First-principles data

The (101̄0) surface of Al₃CuAg (P3̄m1, no. 164) (11.0 Å film) was studied in r2SCAN (remark: doubtful), where its near-Fermi-level density of states (DOS, window half-width ≈ 0.2 eV) equals 0.359 states/eV per atom.

Within rVV10, a two-dimensional (2D) nanosheet of Mo₂SSe₃ (Pmc2₁, no. 26) (2 layers) (remark: doubtful) is found to have an ionization potential (IP) of 5.59 eV.

ZrSn3SSe7 (P1) was studied in r2SCAN+D3(BJ), where its theoretical energy of the lowest unoccupied state relative to the highest occupied state equals 0.101 eV.

Within PBEsol, the (100) surface of KLiZnTe2 (C2/m) (6.0 Å film) is found to have an E_surf of 0.28 J m⁻².

The (1 0 0) surface of InAg₂Au (I4/mmm, no. 139) (6.1 Å film) was studied in r2SCAN+SOC, where its near-Fermi-level density of states (DOS, window half-width ≈ 0.2 eV) equals 0.327 states/eV per atom.

Within DSH, the point defect In_{Si} in beta-distrontium silicate (1 in 4) is found to have a theoretical energy of the lowest unoccupied state relative to the highest occupied state of 4.694 eV, a total spin moment per cell of 1 μB and a largest local spin magnetic moment μ_spin of 0.592 μB.

Within HSE06, Al₆CoRu₄Fe (Amm2, no. 38) (remark: not the ground state) is found to have a magnetic moment per atom of 0.31 μB per atom.

Within PET-OMAD-S (machine-learned potential), Pd₂La₃Si₂N₃ (I4/mmm, no. 139) (remark: without LO-TO splitting) is found to have a maximum zone-center phonon frequency (no LO-TO splitting) of 845 cm⁻¹.

The point defect Y_{Ge}[0] (site 1 of 2) in Y₈Ge₅Te (I4̄, no. 82) (28-atom cell) was studied in r2SCAN+SOC, where its near-Fermi-level density of states (DOS, window half-width ≈ 0.4 eV) equals 0.750 states/eV per atom.

The point defect V_{In}[0] (site 2 of 4) in In₈Ag₄Eu (C2/m, no. 12) (26-atom cell) was studied in PBEsol, where its average outward displacement of the defect's nearest neighbors equals -0.072 Å and its maximum change in position of a host atom equals 0.609 Å.

Within r2SCAN+rVV10, vanadium replacing nickel in hexagonal perovskite barium nickel trioxide (1 in 6) is found to have a total spin moment per cell of 1 μB and a largest local spin magnetic moment μ_spin of 0.360 μB.

Within DD-r2SCANH, Al₂Te₅ (I4/m, no. 87) is found to have a theoretical energy band gap of 1.89 eV.